We ran r2SCAN+rVV10 with HSE06 band edges on the hexagonal NbN (10-10)/orthorhombic Ca2Si (100) interface (remark: this method failed a lab check: a barrier's change between two metals on one substrate) and found that its electron barrier is 0.805 eV and its hole barrier is -0.129 eV.